First-principles data

With RPBE, we obtain for a single Co adatom on one layer of pseudomorphic Nb on Ta(110) (remark: the same calculation in r2SCAN+rVV10 missed its lab check on metal adatoms; functionals disagree on its spin; the added element's arrangement is assumed) an adsorption energy relative to the free atom (negative = bound) of -3.926 eV.
Calculations on an isolated Ru adatom on Ru(0001) biaxially compressed by 3% with GGA-PBEsol (remark: the same calculation in r2SCAN+rVV10 missed its lab check on metal adatoms; functionals disagree on its spin) yield an adsorption energy relative to the free atom (negative = bound) of -5.990 eV.
With GGA-PBEsol, we obtain for a single Cu adatom on Cu(100) with Mg in a quarter of its top layer (remark: the same calculation in r2SCAN+rVV10 missed its lab check on metal adatoms; the adatom is metastable, as it's lower once it enters or rearranges the surface; the added element's arrangement is assumed) an adsorption energy relative to the free atom (negative = bound) of -3.300 eV.
With GGA-PBEsol, we obtain for a single Cu adatom on Mo(110) with Si in a quarter of its top layer (remark: the same calculation in r2SCAN+rVV10 missed its lab check on metal adatoms; the added element's arrangement is assumed) an adsorption energy relative to the free atom (negative = bound) of -3.628 eV.
With RPBE, we obtain for an isolated Fe adatom on the bare TiN(100) surface (remark: the same calculation in r2SCAN+rVV10 missed its lab check on metal adatoms; the program warned about an electronic state) an adsorption energy relative to the free atom (negative = bound) of -1.845 eV.
Calculations on a single Pt adatom supported on a WSe₂ monolayer sheet with HSE06+D3(BJ)//r²SCAN+rVV10 (remark: the same calculation in r2SCAN+rVV10 missed its lab check on metal adatoms) yield an adsorption energy relative to the free atom (negative = bound) of -2.693 eV.
Calculations on a single adsorbed Rh atom on Rh(111) surface-alloyed with Mn to 25% of the top layer with r²SCAN+rVV10 (remark: this method missed its lab check on metal adatoms; the program warned about an electronic state; the added element's arrangement is assumed) yield an adsorption energy relative to the free atom (negative = bound) of -4.484 eV.
Calculations on a single Mo adatom on two layers of pseudomorphic Mo on W(110) with GGA-PBEsol (remark: the same calculation in r2SCAN+rVV10 missed its lab check on metal adatoms; the added element's arrangement is assumed) yield an adsorption energy relative to the free atom (negative = bound) of -5.873 eV.
Calculations on a single Mo adatom on Ti(0001) under 1.5% of biaxial tension with GGA-PBEsol (remark: the same calculation in r2SCAN+rVV10 missed its lab check on metal adatoms; functionals disagree on its spin) yield an adsorption energy relative to the free atom (negative = bound) of -5.572 eV.
With RPBE, we obtain for a single Mo adatom on a single pseudomorphic layer of Rh on Ir(111) (remark: the same calculation in r2SCAN+rVV10 missed its lab check on metal adatoms; the added element's arrangement is assumed) an adsorption energy relative to the free atom (negative = bound) of -4.176 eV.
Calculations on a single Ni adatom supported on a MoS₂ monolayer sheet with GGA-PBEsol (remark: the same calculation in r2SCAN+rVV10 missed its lab check on metal adatoms) yield an adsorption energy relative to the free atom (negative = bound) of -4.042 eV.
Calculations on an isolated O adatom on Co(0001) with RPBE (remark: not checked against measurements) yield an adsorption energy relative to the free atom (negative = bound) of -5.258 eV.